First-principles data

Compound	Functional	Shortest nearest-neighbour distance across the interface [Å]	Interfacial dipole energy [eV]
Fm-3m Au(111) on P-1 Te3SeO8(001)	r2SCAN+rVV10	2.74	0.739
ThO2(111) with a Ca(111) overlayer	r2SCAN+rVV10	2.31	1.16